First-principles data

* clean TiN(100) surface, TiI4 adsorbed on a full inhibitor layer of butanethiol (bound by BuSH → C4H9S* + ½ H2; 5.6 per nm²), 1.78 nm² of surface per supercell: r2SCAN+rVV10 (remark: its electronic state is in doubt; the reference layer relaxed to a lower form) shortest iodine–hydrogen distance, from the molecule to an inhibitor 3.18 Å, z(Ti, precursor) − z(top heavy atom, undisturbed layer) 4.0 Å, net Bader charge on the adsorbed molecule -0.16 e
* Ru(0001) (clean surface), reaction [C3H4F3S]* + HfCl4 → Cl* + [C3H4F3S]HfCl3 at a full inhibitor layer of CF3C2H4SH (bound by CF3C2H4SH → C3H4SF3* + ½ H2; 5.7 per nm²), 1.57 nm² of surface per supercell: optB88-vdW//r2SCAN+rVV10 (remark: not checked against measurements; an inhibitor lifts off the surface, over an unknown barrier; from a constrained structure, not a true saddle; includes a rearrangement of the surface; the top may be a constrained point on the way into the layer) transition-state energy referenced to the reactants at infinite separation 2.01 eV